{"formula": "monoclinic YCoTiI7", "sg": "C2/m, #12", "xc": "r²SCAN+U+rVV10", "max. atomic moment [μ_B]": 2.57, "magnetization [T]": 0.00, "energy gain of the FM state over the most stable alternative spin configuration [meV per magnetic atom]": -15}
{"formula": "Cr2RuSb6", "sg": "P21/c", "xc": "r²SCAN+rVV10", "max. atomic moment [μ_B]": 2.88, "magnetization [T]": 0.00, "energy gain of the FM state over the most stable alternative spin configuration [meV per magnetic atom]": -81}
{"formula": "V2GaSn", "sg": "P4/mmm", "xc": "r2SCAN", "max. atomic moment [μ_B]": 2.36, "magnetization [T]": 0.00, "absolute spin polarisation at the Fermi level [%]": 0.00, "energy gain of the FM state over the most stable alternative spin configuration [meV per magnetic atom]": -208}
{"formula": "monoclinic SnV2O4", "sg": "P21/c, #14", "xc": "r²SCAN+U+rVV10", "max. atomic moment [μ_B]": 1.50, "magnetization [T]": 0.00, "energy gain of the FM state over the most stable alternative spin configuration [meV per magnetic atom]": -3.4}